Computed values

Task: estimate the SCAN+rVV10 result for cubic AgCr4MnSe8 [No. 216].
Answer: density of states within about 0.4 eV of the Fermi level 0.238 states/eV per atom, spin polarisation near the Fermi level 63.14 % and largest spin moment on one atom 4.276 μB

Task: estimate the PET-OMat-S (machine-learned potential) result for Ti6MoFe [I4/mmm] (+2.25% uniaxial strain along [001]).
Answer: volume 16.0 Å³/atom

Q: What does HSE06 give for Ruddlesden-Popper strontium orthostannate [No. 139] (pressurized to 3 GPa)?
A: The volume is 14.5 Å³/atom.

Q: What does LDA give for monoclinic YCuGeS3 [No. 11] (remark: doubtful: it includes the strain energy of another functional's geometry)?
A: The formation energy is -1.08 eV/atom.

Task: estimate the PBEsol result for monoclinic Ni7Ga3 [No. 12].
Answer: bulk modulus 200 GPa

Q: What does WC give for orthorhombic lanthanum yttrium oxide [No. 74] (remark: doubtful: it includes the strain energy of another functional's geometry)?
A: The formation energy is -3.61 eV/atom.

Q: What does PBEsol+D3 give for cubic CaSiCl6 [No. 225] (remark: doubtful)?
A: The hole mass (harmonic mean over directions) is 1.749 m_e.

Task: estimate the LDA result for trigonal Ta3Co7FeAl [No. 156].
Answer: density of states within about 0.4 eV of the Fermi level 1.371 states/eV per atom, spin polarisation near the Fermi level -5.58 % and largest spin moment on one atom 1.465 μB

Q: What does SevenNet-0 (machine-learned potential) give for TlNbF8 [Amm2]?
A: The volume is 14.7 Å³/atom.

Task: estimate the PBEsol result for CoPt3GeSi3 [Pm] (-0.8% biaxial strain in the (010) plane).
Answer: volume 14.2 Å³/atom

Q: What does PBEsol+D3(BJ) give for trigonal NaK5P2 [No. 156]?
A: The formation energy is -0.27 eV/atom.

Q: What does SevenNet-l3i5 (machine-learned potential) give for Zr4GaCdC2 [P-6m2]?
A: The lowest optical phonon at the zone centre (negative if imaginary) is 54.04 cm⁻¹.